Calculated properties

We ran r2SCAN+rVV10 on a (0001) slab of BaSrAs (space group R3̄m) (alt. termination) and found that its electron work function is 2.91 eV.

We ran r²SCAN on a (011̄5) slab of ScNi₃ (space group R3̄m) and found that its electron work function is 4.03 eV.

When the (001) surface of Zr2Ta2C3 (space group C2/m) is calculated with r²SCAN, the electron work function is 3.90 eV.

We ran r²SCAN on a (0 0 1) slab of NaGaSi (space group P4/nmm) and found that its electron work function is 2.45 eV.

When the (110) surface of MgTiRuPt (space group F-43m) is calculated with r²SCAN, the electron work function is 4.37 eV.

When a (1 0 0) slab of Cu₅Sb₄Te₅ (space group Imm2) is calculated with r²SCAN, the electron work function is 4.54 eV.

We ran r²SCAN on a (0 0 1) slab of HfHg (space group P4/mmm) and found that its electron work function is 4.30 eV.

When a (303̄2) slab of Cu₂Ga (space group P6̄2m) is calculated with r²SCAN, the electron work function is 4.52 eV.

We ran r2SCAN+D4 on a (0001) slab of ScAlTe₃Cl (space group P3̄m1) and found that its electron work function is 7.22 eV.

When a (0 0 1) slab of Rh₂In₃ (space group I4/mmm) is calculated with r2SCAN+rVV10, the electron work function is 3.40 eV.

We ran r2SCAN+rVV10 on a (1 1 0) slab of BaLa₂₇As₂₆ (space group Pm3̄m) and found that its electron work function is 3.05 eV.

We ran r²SCAN on the (010) surface of Ta3AlC (space group Cmcm) and found that its electron work function is 4.32 eV.

We ran r²SCAN on a (1 0 0) slab of Ti₈P₉ (space group C2/m) and found that its electron work function is 4.70 eV.

We ran r²SCAN on a (0 3 1) slab of ordered W₀.₅Mo₀.₅Pt₂ (space group Pmmm) and found that its electron work function is 5.14 eV.

When a (101̄1) slab of SrLa₇Zr₆N₁₄ (space group R3̄) is calculated with r²SCAN, the electron work function is 2.33 eV.

We ran r2SCAN+rVV10 on a (1 1 2) slab of LaCdSb₂ (space group P4/nmm) and found that its electron work function is 3.79 eV.

We ran r²SCAN on a (0 0 1) slab of Ni₂TiIn (space group Pmma) (ISPIN = 1) and found that its electron work function is 4.44 eV.

When a (101̄7) slab of BaEuO₂ (space group R3̄m) is calculated with r²SCAN, the electron work function is 1.93 eV.

We ran r²SCAN on the (013) surface of LaNiIr (space group Imma) (no spin) and found that its electron work function is 2.93 eV.

We ran r²SCAN on the (211) surface of Heusler Pd2ZrAl (space group Fm-3m) and found that its electron work function is 3.85 eV.

We ran r²SCAN on the (20-21) surface of KNa3 (space group P63/mmc) and found that its electron work function is 2.54 eV.

We ran r²SCAN on a (2 1 0) slab of WFeSi (space group Pnma) and found that its electron work function is 4.80 eV.

We ran r²SCAN on a (1 1 2) slab of Ti₂Ni₄AlGe (space group P4/mmm) (ISPIN = 1) and found that its electron work function is 4.28 eV.

We ran r²SCAN on a (2 1 0) slab of TiMnFeCo (space group F4̄3m) and found that its electron work function is 3.98 eV.

When the (013) surface of TaPt2 (space group Pnma) is calculated with r²SCAN, the electron work function is 4.60 eV.

When a (1 1 0) slab of VRu₂Ir (space group Cmcm) is calculated with r²SCAN, the electron work function is 4.93 eV.

We ran r2SCAN+rVV10 on a (1 0 2̄) slab of Pr₃NiTe (space group P2₁/m) (ISPIN = 1) and found that its electron work function is 2.79 eV.

When a (0 0 1) slab of Zr₂MoCN (space group P4/nmm) is calculated with r²SCAN, the electron work function is 2.33 eV.

When a (022̄1) slab of Ni₂Ga₂Al (space group P3̄m1) (ISPIN = 1) is calculated with r²SCAN, the electron work function is 4.32 eV.

We ran vdW-DF-cx on a (0001) slab of Nb₉Se₁₆ (space group P3̄m1) and found that its electron work function is 5.62 eV.

We ran r²SCAN on a (0 1 0) slab of Ta₃BC₂ (space group Cmcm) and found that its electron work function is 3.13 eV.

We ran r²SCAN on the (110) surface of Rh2InGa (space group P4/mmm) and found that its electron work function is 4.60 eV.